Computed values

compound	space group	system	functional	remark	net spin moment [μB per atom]
AuFePt₂ (110) surface	P4/mmm, tetragonal	5.9 Å thick film	v2-sregTM	-	1.02
MgMnAu2	-	(110) film, about 9 Å thick, with Cd for the outermost Mg	DFT-PBEsol	-	1.03
ScMnCo2C	P4/mmm	-	HSE12	-	1.22
Ti4CrN5	I4/mmm	-	DFT (LDA)	not the ground state	0.00
DyGe₂Mn₂	I4/mmm, tetragonal	-	DFT-HSE06	-	2.47
CoRu₄	-	thin film exposing the (0001) face, ~11 Å thick ({111} of the parent cubic lattice), outermost Ru replaced by Cu	DFT-r2SCAN	doubtful	0.67
CoV	Pm-3m, cubic	-	DFT-r2SCAN	-	0.98
CoPt₇	Fm-3m, cubic	-	OFR2	-	0.45
Cs2CuMnCl6	I4/mmm	(100) surface, 3.6 Å film	DFT-HSE06	-	0.40
Co₂GeRuSi₂ (110) surface	P4mm, tetragonal	4.1 Å thick film	DFT-r2SCAN	-	0.31
GeTeU (100) surface	I4/mmm, tetragonal	4.1 Å thick film	HISS	-	1.00
RhCo	P2/m	(001) surface, 12.6 Å film	DFT-r2SCAN	-	1.42